First-principles data

Task: estimate the GGA-PBEsol result for boron-doped AlN, hexagonal BN-like polymorph with planarity enforced, 16.7% cation-site doping (clamped to the wurtzite phase's (0001) plane at +2% biaxial strain, one quasi-random Al40B8N48 cell) (remark: the same calculation in HSE06 missed its lab check).
Answer: calculated electronic band gap (counting any defect levels) 3.2 eV